First-principles data

RPBE predicts that Ge3N4 (germanium nitride) in P6_3/m, hexagonal (β-Si3N4-type structure, in shear on (0001) along [-12-10], other stresses relaxed) has a true shear stress (at 21% shear strain) of 12.5 GPa, a true shear stress (at 22.8% shear strain) of 13.3 GPa, a true shear stress (at 23.6% shear strain) of 13.5 GPa and a true shear stress (at 24.1% shear strain) of 13.4 GPa.
RPBE predicts that Ni3Al (trinickel aluminide) in Pm-3m, cubic (L12 structure, in shear on (111) along [1-10], other stresses relaxed) has a true shear stress (at 1.4% shear strain) of 0.82 GPa, a true shear stress (at 3.5% shear strain) of 1.99 GPa, a true shear stress (at 7% shear strain) of 3.64 GPa, a true shear stress (at 10.5% shear strain) of 4.63 GPa, a true shear stress (at 12.2% shear strain) of 4.78 GPa and a true shear stress (at 13.1% shear strain) of 4.80 GPa.
PBEsol predicts that GaSb (gallium antimonide) in F-43m, cubic (in shear on (110) along [1-10], other stresses relaxed) has a true shear stress (at 1.4% shear strain) of 0.31 GPa, a true shear stress (at 3.5% shear strain) of 0.77 GPa, a true shear stress (at 7% shear strain) of 1.50 GPa, a true shear stress (at 10.5% shear strain) of 2.18 GPa, a true shear stress (at 14% shear strain) of 2.75 GPa and a true shear stress (at 17.5% shear strain) of 3.19 GPa.